hexagonal gallium(III) nitride, interstitial lithium next to cadmium substituting for gallium, charge +1, spin 1/2, about Cs symmetry, nucleus: Ga with 4 N at 1.94 Å, 1.94 Å from the atom with the most spin, mean of 2 alike / HSE06 hybrid DFT (remark: the isotropic part lacks core polarization) / ⁶⁹Ga A-tensor eigenvalue of least magnitude: -96.0 MHz / ⁶⁹Ga principal hyperfine coupling constant (second largest in magnitude): -102 MHz / gallium-69 hyperfine parameter along the principal axis of strongest coupling: -103 MHz
beta-gallia, palladium substituting for gallium, charge 0, spin 1/2, on the Ga site with 6 O at a mean 2.00 Å, about C1 symmetry, nucleus: Ga with 6 O at 1.89 to 2.10 Å, 3.08 Å from the atom with the most spin / HSE06 hybrid DFT (remark: the isotropic part lacks core polarization) / ⁶⁹Ga A-tensor eigenvalue of least magnitude: -22.1 MHz / ⁶⁹Ga principal hyperfine coupling constant (second largest in magnitude): -23.4 MHz / gallium-69 hyperfine parameter along the principal axis of strongest coupling: -24.3 MHz